Computed values

| Compound | Symmetry | Theory | Average Bader volume per Sr atom [Å3] | Average Bader volume per Ca atom [Å3] | Average Bader volume per S atom [Å3] |
|---|---|---|---|---|---|
| SrCaS2 | P4/mmm | r2SCAN+rVV10 | 17.8 | 14.1 | 34.3 |